Calculated properties

At the r²SCAN+rVV10 level, the (0001) Bi₈Te₉ surface in No. 166 (Te-terminated, with Bi, Te, Bi, Te, Te, Bi, Te, Bi, Te and Bi beneath and, on the other side, Te-terminated, with Bi, Te, Bi, Te and Bi beneath) shows an average surface energy of 0.16 J/m^2, a cleavage energy of 19.5 meV Å⁻² and an average isotropic surface stress (positive = tensile) of 0.2 N/m.